{"formula": "BaSr2Ga3", "sg": "P-1", "xc": "WC", "mixing energy relative to BaGa and SrGa in the R-3m structure [meV per atom]": -1.423}